crystal  system  method  remark  result
interstitial O in amorphous In-Ga-Zn oxide (In:Ga:Zn = 3:1:1)  at a site where it rests at charge 0 as a peroxide ion, with O bonded to Zn at 1.97 Å, Ga at 2.04 Å, and O bonded to In at 2.09 Å, In at 2.19 Å, Fermi level at the conduction band minimum, against ½O2  HISS  a learned potential made the glass; not checked against measurements, and a related check on crystals missed; one site in one model; includes a lasting rearrangement of the glass  formation energy (charge -2) -1.32 eV
entrance-channel complex of the gas-phase Hf(OH)3Cl + H2O → Hf(OH)4 + HCl protolysis  total electron spin 0  ωB97X-D3(BJ)  -  entropy at 298 K and 1 bar relative to the separated reactants -143.0 J/(mol K); total Hirshfeld charge on the first reactant's atoms -0.17 e
the gas-phase dissociative ionization e⁻ + CrO2(OEt)2 → CrO2(OEt)⁺ + OEt + 2 e⁻  -  B2GP-PLYP-D3(BJ)//ωB97X-D3(BJ)  not checked against measurements; a structure keeps a stray imaginary mode  thermochemical threshold energy at 0 K 12.45 eV
amorphous InGaZnO4 with a surface OH density of 6.9 nm⁻²  reaction O-H* + SnCl4 → O-SnCl3* + HCl (first ligand exchange), lateral cell size 1.16 nm²  rev-vdW-DF2//r2SCAN+rVV10  not checked against measurements; one patch of a glass that a learned potential made  adsorption energy before reaction (negative if bound) -1.69 eV
metathesis reaction InCl3 + SiH(CH3)3 → InHCl2 + SiCl(CH3)3 in the gas phase  -  transition-state theory with Eckart tunneling on PBE0-D3(BJ)//ωB97X-D3(BJ)  not checked against measurements  log10 of the rate constant in cm³ molecule⁻¹ s⁻¹ (100 °C, high-pressure limit) -20.6; log10 of the rate constant in cm³ molecule⁻¹ s⁻¹ (200 °C, high-pressure limit) -19.3; log10 of the rate constant in cm³ molecule⁻¹ s⁻¹ (300 °C, high-pressure limit) -18.5; log10 of the rate constant in cm³ molecule⁻¹ s⁻¹ (400 °C, high-pressure limit) -17.9
gaseous SbCl2(NHtBu)  name: (tert-butylamido)dichloroantimony  binary-encounter-Bethe (BEB) theory on Hartree-Fock orbitals with an ωB97M-V threshold  not checked against measurements  electron energy at the peak of the ionization cross section 72 eV
amorphous In-Ga-Zn-O (In:Ga:Zn = 2:1:3)  O atom (bonded to 1 Ga and 2 Zn; 2.97 Å from the defect) at an O vacancy holding one H (charge -1; as H on metal; the missing O was bonded to 2 In and 2 Zn; nearest metals Zn at 1.8 Å, Zn at 1.9 Å, In at 2.4 Å, In at 3.1 Å and Zn at 3.5 Å)  HSE06 on r2SCAN geometries  such values missed their lab check; a learned potential made the glass; the structure isn't a minimum in HSE06; it may ionize in a larger cell; metals trap two of the electrons, and in HSE06 such forms are almost never as stable as charge +1  quadrupole coupling C_Q of ¹⁷O 5.01 MHz
one extra Sb atom in phosphosilicate glass whose P:Si atomic ratio is 1:8  defect charge -1, energetically preferred site of each cell, arithmetic mean over cells  r²SCAN  this method missed its lab check; the glass is a bond-switching model  distance from Sb to its nearest atom 2.07 Å
amorphous In-Ga-O with In:Ga = 1:1  O atom (of a hydroxyl; neighbours Ga at 1.88 Å (which has 4 O), In at 2.12 Å (6 O); H at 0.994 Å; 0.99 Å from the defect) at interstitial H (charge +1; as a hydroxyl; nearest metals Ga at 2.5 Å, In at 2.7 Å, In at 2.7 Å, Ga at 2.8 Å and In at 3.1 Å), 1 eV smearing, energy calibration from the experimental ZnO peak position  r2SCAN with half a core hole  such values missed their lab check; a learned potential made the glass  onset of the O K-edge absorption (where the cross-section reaches 0.25 Mb) 533.14 eV; centroid of the O K-edge absorption (over 528 to 548 eV) 540.64 eV; peak energy of the O K-edge absorption (1st of 3 peaks) 535.9 eV; peak energy of the O K-edge absorption (2nd of 3 peaks) 541.5 eV; peak energy of the O K-edge absorption (3rd of 3 peaks) 545.7 eV
bare Ta(110)  surface Ta atom (bonded to 10 Ta, and to Al of the adsorbate; level with the adsorbate-free surface's top heavy atom) beside reacted AlMe3 (split into C2H5Al (on Ta), H (on Ta) and CH3 (on Ta)), coverage 0.81 per nm²  r2SCAN on r2SCAN+rVV10 geometries  other products may be lower  Bader charge of Ta (ground state) -0.27 e; Bader charge of Ta (with the core hole, counting its charge) -1.17 e
vacancy-compensated Nd-doped ZrO2 (monoclinic, P21/c) with 6.25% Nd on cation sites and 1.56% vacancies on O sites  lattice-matched to the polar phase's (001) plane under -2% biaxial strain, own minimum-energy orientation, cation disorder from a single Zr30Nd2O63 SQS  r2SCAN+rVV10  -  volume per cation site 34.41 Å³; mean in-plane stress (positive if tensile) -9.0 GPa
bare GaAs(110) surface  reaction AsH3(g) → AsH2* + H* (dissociative adsorption; AsH2 goes to the Ga atom and H to the P atom) at two bonded surface atoms (bare Ga and bare P), lateral cell area of 1.35 nm²  r2SCAN+rVV10  this method missed its lab check on barriers; the saddle may be that of another motion  activation barrier (from an intermediate) 1.02 eV; transition-state energy (relative to the separated reactants) 0.23 eV; reverse barrier (from an intermediate) 0.41 eV